First-principles data

CoYSi₂ in No. 63
functional: r²SCAN + SOC + Boltzmann transport
remark: the same calculation in r2SCAN missed its lab check
phonon-limited resistivity at 373 K (along a): 27.2 μΩ cm
phonon-limited resistivity at 373 K (along b): 96.3 μΩ cm
phonon-limited resistivity at 373 K (along c): 20.7 μΩ cm
phonon-limited resistivity at 373 K (averaged over directions): 31.4 μΩ cm